DFT results

## zirconium monosilicide (ZrSi) (Cmcm, orthorhombic), Zr-rich by 0.2 at.%
PBEsol + transition-state theory with r²SCAN vibrations results
remark: the same calculation in r2SCAN missed its lab check on diffusion in compounds; a lower path may exist
activation energy for net-transport (non-tracer) diffusion of whole formula units along the c axis at 300 °C: 2.53 eV
common logarithm of the c-axis net-transport diffusivity (not the tracer value) of whole formula units in cm²/s at 100 °C: -37.7
common logarithm of the c-axis net-transport diffusivity (not the tracer value) of whole formula units in cm²/s at 300 °C: -25.7
common logarithm of the c-axis net-transport diffusivity (not the tracer value) of whole formula units in cm²/s at 400 °C: -22.4

## dihafnium silicide (Hf₂Si) (I4/mcm, tetragonal), Hf-rich by 0.2 at.%
r²SCAN + transition-state theory with r²SCAN vibrations results
remark: this method missed its lab check on diffusion in compounds; a lower path may exist
E_a(D_f.u., ⊥ c, 300 °C) for net transport of whole formula units, non-tracer: 6.73 eV
log10[D_f.u. (cm² s⁻¹)] for net mass transport, not tracer diffusion, at 100 °C, ⊥ c: -91.0
log10[D_f.u. (cm² s⁻¹)] for net mass transport, not tracer diffusion, at 300 °C, ⊥ c: -59.3
log10[D_f.u. (cm² s⁻¹)] for net mass transport, not tracer diffusion, at 400 °C, ⊥ c: -50.5
frequency factor for net diffusion of entire formula units perpendicular to the c axis (not tracer diffusion): 0.9 cm²/s
activation volume of the effective mass-transport diffusion coefficient of complete formula units, non-tracer, ⊥ c: 0.71 atomic volumes

## AuAl intermetallic (P2₁/m, monoclinic), stoichiometric composition, β = 92°
RPBE + transition-state theory with r²SCAN vibrations results
remark: the same calculation in r2SCAN missed its lab check on diffusion in compounds; a lower path may exist
Arrhenius activation energy at 300 °C of the net-transport (not tracer) diffusivity of whole formula units (across (100)): 1.76 eV
log10 of the net-transport (not tracer) diffusivity of whole formula units in cm²/s at 100 °C (across (100)): -24.1
log10 of the net-transport (not tracer) diffusivity of whole formula units in cm²/s at 300 °C (across (100)): -15.9
log10 of the net-transport (not tracer) diffusivity of whole formula units in cm²/s at 400 °C (across (100)): -13.6

## zirconium disilicide (ZrSi₂) (Cmcm, orthorhombic), Zr-rich by 0.2 at.%
r²SCAN + transition-state theory with r²SCAN vibrations results
remark: this method missed its lab check on diffusion in compounds; a lower path may exist
activation energy for net-transport (non-tracer) diffusion of whole formula units along the c axis at 300 °C: 2.04 eV
common logarithm of the c-axis net-transport diffusivity (not the tracer value) of whole formula units in cm²/s at 100 °C: -35.1
common logarithm of the c-axis net-transport diffusivity (not the tracer value) of whole formula units in cm²/s at 300 °C: -25.5
common logarithm of the c-axis net-transport diffusivity (not the tracer value) of whole formula units in cm²/s at 400 °C: -22.8
D_0,c(formula unit), net transport, not tracer: 3e-08 cm²/s
ΔV* of the net-transport diffusivity of whole formula units (not tracer), along c: -1.43 atomic volumes

## PdSi (Pnma), 0.2 at.% excess Si
PBEsol + transition-state theory with r²SCAN vibrations results
remark: the same calculation in r2SCAN missed its lab check on diffusion in compounds; a lower path may exist
local Arrhenius slope −k_B ∂ln D/∂(1/T) at 300 °C for net-transport, non-tracer D of whole formula units along b: 1.61 eV
log10 of the mass-transport (not tracer) diffusion coefficient of whole formula units in cm²/s at 100 °C along the b axis: -27.6
log10 of the mass-transport (not tracer) diffusion coefficient of whole formula units in cm²/s at 300 °C along the b axis: -19.7
log10 of the mass-transport (not tracer) diffusion coefficient of whole formula units in cm²/s at 400 °C along the b axis: -17.6

## Al2Ti (Cmmm), stoichiometric crystal, with the a axis shorter than b
PBEsol + transition-state theory with r²SCAN vibrations results
remark: the same calculation in r2SCAN missed its lab check on diffusion in compounds; a lower path may exist
local Arrhenius slope −k_B ∂ln D/∂(1/T) at 300 °C for net-transport, non-tracer D of whole formula units along a: 3.80 eV
log10[D_f.u. (cm² s⁻¹)] for net mass transport, not tracer diffusion, at 100 °C, ∥ a: -51.3
log10[D_f.u. (cm² s⁻¹)] for net mass transport, not tracer diffusion, at 300 °C, ∥ a: -33.5
log10[D_f.u. (cm² s⁻¹)] for net mass transport, not tracer diffusion, at 400 °C, ∥ a: -28.5

## NiSi (Pnma), stoichiometric crystal
PBEsol + transition-state theory with r²SCAN vibrations results
remark: the same calculation in r2SCAN missed its lab check on diffusion in compounds; a lower path may exist
local Arrhenius slope −k_B ∂ln D/∂(1/T) at 300 °C for net-transport, non-tracer D of whole formula units along a: 3.34 eV
log10[D_f.u. (cm² s⁻¹)] for net mass transport, not tracer diffusion, at 100 °C, ∥ a: -45.5
log10[D_f.u. (cm² s⁻¹)] for net mass transport, not tracer diffusion, at 300 °C, ∥ a: -29.7
log10[D_f.u. (cm² s⁻¹)] for net mass transport, not tracer diffusion, at 400 °C, ∥ a: -25.3

## copper dialuminide (CuAl₂) (I4/mcm, tetragonal), Al-rich by 0.2 at.%
PBEsol + transition-state theory with r²SCAN vibrations results
remark: the same calculation in r2SCAN missed its lab check on diffusion in compounds; a lower path may exist
E_a(D_f.u., ⊥ c, 300 °C) for net transport of whole formula units, non-tracer: 2.11 eV
log10[D_f.u. (cm² s⁻¹)] for net mass transport, not tracer diffusion, at 100 °C, ⊥ c: -28.6
log10[D_f.u. (cm² s⁻¹)] for net mass transport, not tracer diffusion, at 300 °C, ⊥ c: -18.8
log10[D_f.u. (cm² s⁻¹)] for net mass transport, not tracer diffusion, at 400 °C, ⊥ c: -16.1

## Pd2Al3 (P-3m1), 0.2 at.% excess Pd
PBEsol + transition-state theory with r²SCAN vibrations results
remark: the same calculation in r2SCAN missed its lab check on diffusion in compounds; a lower path may exist
E_a(D_f.u., ⊥ c, 300 °C) for net transport of whole formula units, non-tracer: 2.10 eV
log10[D_f.u. (cm² s⁻¹)] for net mass transport, not tracer diffusion, at 100 °C, ⊥ c: -30.6
log10[D_f.u. (cm² s⁻¹)] for net mass transport, not tracer diffusion, at 300 °C, ⊥ c: -20.7
log10[D_f.u. (cm² s⁻¹)] for net mass transport, not tracer diffusion, at 400 °C, ⊥ c: -18.0

## titanium trialuminide (Al₃Ti) (I4/mmm, tetragonal), tetragonal D0_22, Al excess of 0.2 at.%
PBEsol + transition-state theory with r²SCAN vibrations results
remark: the same calculation in r2SCAN missed its lab check on diffusion in compounds; a lower path may exist
activation energy for net-transport (non-tracer) diffusion of whole formula units along the c axis at 300 °C: 4.59 eV
common logarithm of the c-axis net-transport diffusivity (not the tracer value) of whole formula units in cm²/s at 100 °C: -62.9
common logarithm of the c-axis net-transport diffusivity (not the tracer value) of whole formula units in cm²/s at 300 °C: -41.3
common logarithm of the c-axis net-transport diffusivity (not the tracer value) of whole formula units in cm²/s at 400 °C: -35.3

## Al3Y (P63/mmc), 0.2 at.% excess Al
RPBE + transition-state theory with r²SCAN vibrations results
remark: the same calculation in r2SCAN missed its lab check on diffusion in compounds; a lower path may exist
activation energy for net-transport (non-tracer) diffusion of whole formula units along the c axis at 300 °C: 3.18 eV
common logarithm of the c-axis net-transport diffusivity (not the tracer value) of whole formula units in cm²/s at 100 °C: -44.4
common logarithm of the c-axis net-transport diffusivity (not the tracer value) of whole formula units in cm²/s at 300 °C: -29.4
common logarithm of the c-axis net-transport diffusivity (not the tracer value) of whole formula units in cm²/s at 400 °C: -25.3

## tantalum trialuminide (Al₃Ta) (I4/mmm, tetragonal), D0_22 phase at stoichiometry
r²SCAN + transition-state theory with r²SCAN vibrations results
remark: this method missed its lab check on diffusion in compounds; a lower path may exist
activation energy for net-transport (non-tracer) diffusion of whole formula units along the c axis at 300 °C: 4.67 eV
common logarithm of the c-axis net-transport diffusivity (not the tracer value) of whole formula units in cm²/s at 100 °C: -62.5
common logarithm of the c-axis net-transport diffusivity (not the tracer value) of whole formula units in cm²/s at 300 °C: -40.4
common logarithm of the c-axis net-transport diffusivity (not the tracer value) of whole formula units in cm²/s at 400 °C: -34.3
D_0,c(formula unit), net transport, not tracer: 5 cm²/s
ΔV* of the net-transport diffusivity of whole formula units (not tracer), along c: 1.62 atomic volumes

## lutetium monosilicide (LuSi) (Cmcm, orthorhombic), Si-rich by 0.2 at.%
r²SCAN + transition-state theory with r²SCAN vibrations results
remark: this method missed its lab check on diffusion in compounds; a lower path may exist
local Arrhenius slope −k_B ∂ln D/∂(1/T) at 300 °C for net-transport, non-tracer D of whole formula units along b: 3.45 eV
log10 of the mass-transport (not tracer) diffusion coefficient of whole formula units in cm²/s at 100 °C along the b axis: -48.2
log10 of the mass-transport (not tracer) diffusion coefficient of whole formula units in cm²/s at 300 °C along the b axis: -32.0
log10 of the mass-transport (not tracer) diffusion coefficient of whole formula units in cm²/s at 400 °C along the b axis: -27.5
D_0,b(formula unit), net transport, not tracer: 0.02 cm²/s
diffusional activation volume, net transport of stoichiometric formula units rather than tracer, b direction: 0.40 atomic volumes

## iridium monosilicide (IrSi) (Pnma, orthorhombic), Si-rich by 0.2 at.%
PBEsol + transition-state theory with r²SCAN vibrations results
remark: the same calculation in r2SCAN missed its lab check on diffusion in compounds; the perfect crystal would probably distort at 0 K; a lower path may exist; the crystal distorts easily, so it may depend on the cell; may not be converged with the cell's size
local Arrhenius slope −k_B ∂ln D/∂(1/T) at 300 °C for net-transport, non-tracer D of whole formula units along b: 2.63 eV
log10 of the mass-transport (not tracer) diffusion coefficient of whole formula units in cm²/s at 100 °C along the b axis: -41.6
log10 of the mass-transport (not tracer) diffusion coefficient of whole formula units in cm²/s at 300 °C along the b axis: -29.2
log10 of the mass-transport (not tracer) diffusion coefficient of whole formula units in cm²/s at 400 °C along the b axis: -25.8

## dinickel silicide (Ni₂Si) (Pnma, orthorhombic), stoichiometric composition
r²SCAN + transition-state theory with r²SCAN vibrations results
remark: this method missed its lab check on diffusion in compounds; a lower path may exist
activation energy for net-transport (non-tracer) diffusion of whole formula units along the c axis at 300 °C: 2.83 eV
common logarithm of the c-axis net-transport diffusivity (not the tracer value) of whole formula units in cm²/s at 100 °C: -39.9
common logarithm of the c-axis net-transport diffusivity (not the tracer value) of whole formula units in cm²/s at 300 °C: -26.6
common logarithm of the c-axis net-transport diffusivity (not the tracer value) of whole formula units in cm²/s at 400 °C: -22.9
D_0,c(formula unit), net transport, not tracer: 0.02 cm²/s
ΔV* of the net-transport diffusivity of whole formula units (not tracer), along c: 1.31 atomic volumes

## pentamolybdenum trisilicide (Mo₅Si₃) (I4/mcm, tetragonal), stoichiometric composition
RPBE + transition-state theory with r²SCAN vibrations results
remark: the same calculation in r2SCAN missed its lab check on diffusion in compounds; a lower path may exist
activation energy for net-transport (non-tracer) diffusion of whole formula units along the c axis at 300 °C: 2.95 eV
common logarithm of the c-axis net-transport diffusivity (not the tracer value) of whole formula units in cm²/s at 100 °C: -40.6
common logarithm of the c-axis net-transport diffusivity (not the tracer value) of whole formula units in cm²/s at 300 °C: -26.7
common logarithm of the c-axis net-transport diffusivity (not the tracer value) of whole formula units in cm²/s at 400 °C: -22.9

## Ru₂Al₃ intermetallic (I4/mmm, tetragonal), Al-rich by 0.2 at.%
r²SCAN + transition-state theory with r²SCAN vibrations results
remark: this method missed its lab check on diffusion in compounds; uses lower magnetic states in which it wasn't relaxed; a lower path may exist
E_a(D_f.u., ⊥ c, 300 °C) for net transport of whole formula units, non-tracer: 3.77 eV
log10[D_f.u. (cm² s⁻¹)] for net mass transport, not tracer diffusion, at 100 °C, ⊥ c: -52.4
log10[D_f.u. (cm² s⁻¹)] for net mass transport, not tracer diffusion, at 300 °C, ⊥ c: -35.2
log10[D_f.u. (cm² s⁻¹)] for net mass transport, not tracer diffusion, at 400 °C, ⊥ c: -30.2
frequency factor for net diffusion of entire formula units perpendicular to the c axis (not tracer diffusion): 0.009 cm²/s
activation volume of the effective mass-transport diffusion coefficient of complete formula units, non-tracer, ⊥ c: 0.74 atomic volumes

## Re2Al (I4/mmm), 0.2 at.% excess Re
PBEsol + transition-state theory with r²SCAN vibrations results
remark: the same calculation in r2SCAN missed its lab check on diffusion in compounds; the path's top is no true saddle, so the barrier is a little low; a lower path may exist
activation energy for net-transport (non-tracer) diffusion of whole formula units along the c axis at 300 °C: 6.91 eV
common logarithm of the c-axis net-transport diffusivity (not the tracer value) of whole formula units in cm²/s at 100 °C: -91.4
common logarithm of the c-axis net-transport diffusivity (not the tracer value) of whole formula units in cm²/s at 300 °C: -58.8
common logarithm of the c-axis net-transport diffusivity (not the tracer value) of whole formula units in cm²/s at 400 °C: -49.7

## Al₅Mo intermetallic (R-3c, rhombohedral), Al-rich by 0.2 at.%
RPBE + transition-state theory with r²SCAN vibrations results
remark: the same calculation in r2SCAN missed its lab check on diffusion in compounds; a lower path may exist
E_a(D_f.u., ⊥ c, 300 °C) for net transport of whole formula units, non-tracer: 3.82 eV
log10[D_f.u. (cm² s⁻¹)] for net mass transport, not tracer diffusion, at 100 °C, ⊥ c: -53.6
log10[D_f.u. (cm² s⁻¹)] for net mass transport, not tracer diffusion, at 300 °C, ⊥ c: -35.6
log10[D_f.u. (cm² s⁻¹)] for net mass transport, not tracer diffusion, at 400 °C, ⊥ c: -30.6

## Al₄Ca intermetallic (I4/mmm, tetragonal), stoichiometric composition
r²SCAN + transition-state theory with r²SCAN vibrations results
remark: this method missed its lab check on diffusion in compounds; a lower path may exist
activation energy for net-transport (non-tracer) diffusion of whole formula units along the c axis at 300 °C: 4.49 eV
common logarithm of the c-axis net-transport diffusivity (not the tracer value) of whole formula units in cm²/s at 100 °C: -58.2
common logarithm of the c-axis net-transport diffusivity (not the tracer value) of whole formula units in cm²/s at 300 °C: -37.2
common logarithm of the c-axis net-transport diffusivity (not the tracer value) of whole formula units in cm²/s at 400 °C: -31.3
D_0,c(formula unit), net transport, not tracer: 200 cm²/s
ΔV* of the net-transport diffusivity of whole formula units (not tracer), along c: 1.97 atomic volumes

## nickel monoaluminide (NiAl) (Pm-3m, cubic), Al-rich by 0.2 at.%
RPBE + transition-state theory with r²SCAN vibrations results
remark: the same calculation in r2SCAN missed its lab check on diffusion in compounds; a lower path may exist
E_a(D_f.u., 300 °C) for net transport of whole formula units, non-tracer: 2.94 eV
lg(D/(cm²/s)) for net, non-tracer transport of entire formula units, T = 100 °C: -40.8
lg(D/(cm²/s)) for net, non-tracer transport of entire formula units, T = 300 °C: -26.9
lg(D/(cm²/s)) for net, non-tracer transport of entire formula units, T = 400 °C: -23.1

## Pt2Si (I4/mmm), 0.2 at.% excess Si
PBEsol + transition-state theory with r²SCAN vibrations results
remark: the same calculation in r2SCAN missed its lab check on diffusion in compounds; a lower path may exist
E_a(D_f.u., ⊥ c, 300 °C) for net transport of whole formula units, non-tracer: 1.68 eV
log10[D_f.u. (cm² s⁻¹)] for net mass transport, not tracer diffusion, at 100 °C, ⊥ c: -26.2
log10[D_f.u. (cm² s⁻¹)] for net mass transport, not tracer diffusion, at 300 °C, ⊥ c: -18.3
log10[D_f.u. (cm² s⁻¹)] for net mass transport, not tracer diffusion, at 400 °C, ⊥ c: -16.1

## niobium disilicide (NbSi₂) (P6₂22, hexagonal), stoichiometric composition
r²SCAN + transition-state theory with r²SCAN vibrations results
remark: this method missed its lab check on diffusion in compounds; a lower path may exist
E_a(D_f.u., ⊥ c, 300 °C) for net transport of whole formula units, non-tracer: 6.75 eV
log10[D_f.u. (cm² s⁻¹)] for net mass transport, not tracer diffusion, at 100 °C, ⊥ c: -90.4
log10[D_f.u. (cm² s⁻¹)] for net mass transport, not tracer diffusion, at 300 °C, ⊥ c: -58.5
log10[D_f.u. (cm² s⁻¹)] for net mass transport, not tracer diffusion, at 400 °C, ⊥ c: -49.7
frequency factor for net diffusion of entire formula units perpendicular to the c axis (not tracer diffusion): 6 cm²/s
activation volume of the effective mass-transport diffusion coefficient of complete formula units, non-tracer, ⊥ c: 1.16 atomic volumes

## pentatungsten trisilicide (W₅Si₃) (I4/mcm, tetragonal), W-rich by 0.2 at.%
PBEsol + transition-state theory with r²SCAN vibrations results
remark: the same calculation in r2SCAN missed its lab check on diffusion in compounds; leaves out a mechanism that could be faster; a lower path may exist
activation energy for net-transport (non-tracer) diffusion of whole formula units along the c axis at 300 °C: 3.60 eV
common logarithm of the c-axis net-transport diffusivity (not the tracer value) of whole formula units in cm²/s at 100 °C: -49.1
common logarithm of the c-axis net-transport diffusivity (not the tracer value) of whole formula units in cm²/s at 300 °C: -32.1
common logarithm of the c-axis net-transport diffusivity (not the tracer value) of whole formula units in cm²/s at 400 °C: -27.4